DFT results

We ran DFT-r2SCAN on CdHg3Te4 [Pmn21] (-2.25% biaxial strain in the (001) plane) and found that its cell volume per atom is 34.6 Å³ per atom.